Simulation summary

Task: estimate the r2SCAN result for the (101̄1) facet of YNi₃Cu₂ (P6/mmm) (treated as non-magnetic).
Answer: surface energy γ 1.95 J/m²

Q: What does LDA give for the (001) facet of SmRu₂Si₂ (I4/mmm) (alt. termination)?
A: The surface energy γ is 1.78 J/m².

Q: What does r2SCAN give for the (100) surface of Ta4NbRe5 (Pm)?
A: The surface energy γ is 3.27 J/m².

Q: What does r2SCAN+rVV10 give for the (01-12) surface of BaAg2GeS4 (P3121)?
A: The surface energy γ is 0.61 J/m².

Task: estimate the r2SCAN result for the (001) facet of Cs₂TiTeS₂ (Cmcm).
Answer: surface energy γ 0.19 J/m²

Task: estimate the r2SCAN result for the (10-14) surface of Zr2WOs3 (R-3m).
Answer: surface energy γ 2.81 J/m²

Task: estimate the r2SCAN+rVV10 result for the (011) facet of RbKPbSnBr₂Cl₄ (P1̄).
Answer: surface energy γ 0.26 J/m²

Q: What does r2SCAN give for the (010) surface of ScTi5N4 (Pmmm)?
A: The surface energy γ is 2.18 J/m².

Q: What does r2SCAN give for the (010) facet of M'-type TmTaO₄?
A: The surface energy γ is 0.84 J/m².

Q: What does r2SCAN+rVV10 give for the (021) surface of Al5Sb3Te3 (I212121)?
A: The surface energy γ is 0.67 J/m².

Task: estimate the r2SCAN result for the (101̄1) facet of RePt (P6̄m2).
Answer: surface energy γ 2.64 J/m²

Task: estimate the r2SCAN result for the (100) facet of Hf₂Ru₄SnGe (P4/mmm).
Answer: surface energy γ 2.19 J/m²